According to LDA on r²SCAN+rVV10 geometries, a freestanding (011)-oriented Hf0.5Zr0.5O2 thin film 8 cation layers thick, cut from the ferroelectric orthorhombic Pca2_1 phase (alternating hafnium and zirconium planes, polar direction c, 1 by 2 cell of area 75 Å² in which the positive face gains 1 OH⁻ and the negative face gains 1 H⁺) (remark: not checked against measurements; sensitive to the arrangement of H) has an E_vac at the face with positive polarisation charge referenced to E_vac at the face with negative polarisation charge of -0.61 eV.

According to PBEsol on r²SCAN+rVV10 geometries, a freestanding (001)-oriented HfO2 thin film 6 cation layers thick, cut from the ferroelectric orthorhombic Pca2_1 phase (polar axis ∥ c, 1×2 cell (52 Å²), OH⁻ adsorption on the (+) face and H⁺ adsorption on the (−) face, 1 each per cell) (remark: not checked against measurements; sensitive to the arrangement of H) has an E_vac at the face with positive polarisation charge referenced to E_vac at the face with negative polarisation charge of 0.73 eV.